Formula	Case	Method	Remark	Result
a-HfO$_{2}$ (6.7 OH/nm²)	inhibitor layer of ethanethiol (bound by EtSH + OH* → C2H5S* + H2O), 1.19 nm² cell	ωB97M-V//r2SCAN+rVV10	r2SCAN+rVV10 missed its lab check on layers' densities and losses; one patch of a glass that a learned potential made	maximum coverage before sites run out or added molecules gain over 0.5 eV less than the first 4.2 molecules per nm²
clean (110) surface of molybdenum	inhibitor layer of C6H6 (bound by C6H6 → C6H5* + ½ H2), 1.54 nm² cell	rev-vdW-DF2//r2SCAN+rVV10	r2SCAN+rVV10 missed its lab check on layers' densities and losses	maximum coverage before sites run out or added molecules gain over 2.0 eV less than the first 2.6 molecules per nm²
clean (110) surface of tungsten	inhibitor layer of hexafluoroacetylacetone (enol) (bound by Hhfac → C5HO2F6* + ½ H2), 1.48 nm² cell	r2SCAN+rVV10	this method missed its lab check on layers' densities and losses	maximum coverage before sites run out or added molecules gain over 2.0 eV less than the first 2.0 molecules per nm²
bare TiN(100)	inhibitor layer of acetylacetone (enol) (bound by Hacac → C5H7O2* + ½ H2), 1.78 nm² cell	RPBE//r2SCAN+rVV10	r2SCAN+rVV10 missed its lab check on layers' densities and losses; its electronic state is in doubt	maximum coverage before sites run out or added molecules gain over 1.5 eV less than the first 2.8 molecules per nm²
clean (0001) surface of ruthenium	inhibitor layer of acetic acid (bound by AcOH → C2H3O2* + ½ H2), 1.57 nm² cell	RPBE//r2SCAN+rVV10	r2SCAN+rVV10 missed its lab check on layers' densities and losses	maximum coverage before sites run out or added molecules gain over 1.2 eV less than the first 6.3 molecules per nm²
amorphous MoO$_{3}$ slab with a surface OH density of 4.1 per nm², modeling the native oxide on molybdenum	inhibitor layer of 3-hexyne (bound by hexyne + H* → C6H11*), 1.46 nm² cell	HSE06-D3(BJ)//r2SCAN+rVV10	r2SCAN+rVV10 missed its lab check on layers' densities and losses; one patch of a glass that a learned potential made	maximum coverage before sites run out or added molecules gain over 0.6 eV less than the first 2.7 molecules per nm²
amorphous SiO2 with 4.1 OH per nm²	inhibitor layer of 1,2-ethanedithiol (bound by ethanedithiol → C2H5S2* + H*, opening a bond of the surface), 1.45 nm² cell	r2SCAN+rVV10	this method missed its lab check on layers' densities and losses; one patch of a glass that a learned potential made; sensitive to the site; the slab has a lower form; this layer may not form	maximum coverage before sites run out or added molecules gain over 1.3 eV less than the first 3.4 molecules per nm²
a-Al$_{2}$O$_{3}$ (7.2 OH/nm²)	inhibitor layer of octylphosphonic acid (bound by OctPO3H2 → OctPO3H2*), 1.11 nm² cell	ωB97M-V//r2SCAN+rVV10	r2SCAN+rVV10 missed its lab check on layers' densities and losses; one patch of a glass that a learned potential made; some protons have moved; the slab has a lower form	maximum coverage before sites run out or added molecules gain over 0.8 eV less than the first 4.5 molecules per nm²
bare C54-TiSi2(001)	inhibitor layer of bis(dimethylamino)dimethylsilane (bound by SiMe2(NMe2)2 → SiC4H12N* + C2H6N*), 1.57 nm² cell	r2SCAN+rVV10	this method missed its lab check on layers' densities and losses; the slab has a lower form	maximum coverage before sites run out or added molecules gain over 0.6 eV less than the first 1.3 molecules per nm²
amorphous Si$_{3}$N$_{4}$ with 4.3×10¹⁴ cm⁻² NH$_{2}$ and 4.3×10¹⁴ cm⁻² NH	inhibitor layer of acetic acid (bound by AcOH + NH2* → C2H3O2* + NH3), 1.16 nm² cell	HSE06-D3(BJ)//r2SCAN+rVV10	r2SCAN+rVV10 missed its lab check on layers' densities and losses; one patch of a glass that a learned potential made; the slab has a lower form	maximum coverage before sites run out or added molecules gain over 0.6 eV less than the first 4.3 molecules per nm²
a-InGaZnO$_{4}$ (6.9 OH/nm²)	inhibitor layer of (dimethylamino)trimethylsilane (bound by SiMe3(NMe2) + H* → SiC3H9* + C2H7N), 1.16 nm² cell	rev-vdW-DF2//r2SCAN+rVV10	r2SCAN+rVV10 missed its lab check on layers' densities and losses; one patch of a glass that a learned potential made; the slab has a lower form	maximum coverage before sites run out or added molecules gain over 0.5 eV less than the first 2.6 molecules per nm²
bare Co(0001)	inhibitor layer of butanal (bound by butanal → C4H7O* + ½ H2), 1.47 nm² cell	optB88-vdW//r2SCAN+rVV10	r2SCAN+rVV10 missed its lab check on layers' densities and losses	maximum coverage before sites run out or added molecules gain over 0.6 eV less than the first 6.1 molecules per nm²
clean (111) surface of copper	inhibitor layer of trimethoxy(propyl)silane (bound by Si(nPr)(OMe)3 → SiC6H15O3* + ½ H2), 1.48 nm² cell	r2SCAN+rVV10	this method missed its lab check on layers' densities and losses; the full layer is bonded otherwise than a lone molecule; the full layer is unfavourable at 200 °C and 100 Pa; this layer may not form	maximum coverage before sites run out or added molecules gain over 0.5 eV less than the first 2.0 molecules per nm²
W native oxide, modeled as a-WO$_{3}$ with 4.1 OH/nm²	inhibitor layer of aniline (bound by aniline + OH* → C6H6N* + H2O), 1.46 nm² cell	rev-vdW-DF2//r2SCAN+rVV10	r2SCAN+rVV10 missed its lab check on layers' densities and losses; one patch of a glass that a learned potential made; this layer may not form	maximum coverage before sites run out or added molecules gain over 0.5 eV less than the first 2.7 molecules per nm²